Calculated properties

HSE predicts that RaAs2O6 [P-31m] has a calculated widest band gap in the vicinity of the Fermi level of 5.229 eV and a calculated E_gap (HOMO-LUMO) of 5.229 eV.

vdW-DF predicts that V substituting for Mg (6-fold site) in Mg2TiO4 [P4122] (1 in 8) (remark: doubtful: it includes the strain energy of another functional's geometry) has a substitutional energy of 1.62 eV.

HSE predicts that the (100) face of Cs2CuAuBr6 [I4/mmm] (film thickness 7.5 Å) has an IP of 6.71 eV.

r²SCAN predicts that Sn substituting for Si in Zr3GeSi [C2/m] (1 in 6) has a substitutional energy of 1.23 eV.

r2SCAN+rVV10 gives the (11-20) face of MnNiF6 [R-3] (film thickness 4.9 Å) (remark: doubtful: it includes the strain energy of another functional's geometry) a surface energy of 1.22 J/m^2.

EAM (force field) gives the (100) face of MgPt4Pd4 [I4/mmm] (film thickness 8.3 Å) a surface energy of 1.87 J/m^2.

GGA-PBEsol gives the (001) face of NbMoSi [Pnma] (film thickness 8.0 Å) a calculated bandgap energy of 0.00 eV.

r2SCAN+SOC gives a neutral niobium-on-tantalum antisite defect (Nb_Ta) in Ta2NbSb [P42/mmc] (supercell size: 32 atoms) an average DOS within approximately ±0.4 eV of the Fermi level of 0.516 states/eV per atom.

r2SCAN+SOC predicts that the (11-20) surface of NiAuIn2 [P-3m1] (4.2 Å film) has a calculated bandgap energy of 0.00 eV.

rVV10 gives a sheet of ZnTeMoO6 [P21212] (1 layer) an E_f of -1.64 eV per atom.

LDA predicts that the (100) face of Ti2PtNi2 [P4/mbm] (film thickness 6.7 Å) (remark: doubtful: it includes the strain energy of another functional's geometry) has a surface energy of 2.89 J/m^2.

r²SCAN gives the (100) face of MgPtIn [I4mm] (film thickness 5.2 Å) a calculated bandgap energy of 0.00 eV.